Calculated properties

| Crystal | Space group | Case | experiment | Method | Result |
|---|---|---|---|---|---|
| IrSn | P6/mmm | - | - | r²SCAN | modulus of elasticity in shear 86 GPa; E 222 GPa |
| La2OTe4 | Amm2 | - | - | r²SCAN | intermediate-to-maximum principal plasma frequency ratio 0.99; solar absorptivity of a planar surface 42 %; luminous transmittance in daylight (10 nm film) 77 %; −ε′/ε″ (633 nm) 0.95; optical reflectivity at a wavelength of 633 nm 64 %; reflectance difference between polarizations at 633 nm 57 points |
| CuTeSeI | P2_1/c | temperature: 300 | - | r2SCAN+rVV10 | κ_L along the highest-κ direction at 300 K (r2SCAN, BTE) 1.76 W/m·K; κ_L (avg., isotopically pure, 300 K, r2SCAN-BTE) 1.13 W/m·K; r2SCAN BTE 4ph share of heat-carrying phonon scattering at T = 300 K 10.4 %; thermal-conductivity-weighted median phonon mean free path at 300 K from r2SCAN BTE calculations 24.7 nm; lattice thermal conductivity along the a axis at 300 K from the Boltzmann transport equation with r2SCAN 1.75 W/m·K; lattice contribution to the thermal conductivity along b at 300 K (Boltzmann transport, r2SCAN meta-GGA) 1.08 W/m·K |
| La3SiN4F | Pnma | - | - | r2SCANh | computed E_gap 3.03 eV |
| Sn2ZrO6 | Pbcn | - | - | r2SCAN, Reuss's bound at 300 K | Reuss bulk modulus K_R at 300 K (r2SCAN) 185.5 GPa |
| rock-salt PbTe | Fm-3m | - | hole mass 0.2 m_e (rock salt) | HSE06 with spin-orbit coupling where it matters, averaged at 300 K, over all directions | avg. m_h* at the HSE06 level 0.06 m_e |
| ZnHgSeS | R3m | - | - | strained cells' stresses (r2SCAN+rVV10) | longitudinal modulus M passed to AMSET 91 GPa |
| Li3Ta3OSeSF12 | P4/n | - | - | r2SCANh | mean atomic volume 16.0 Å3/atom |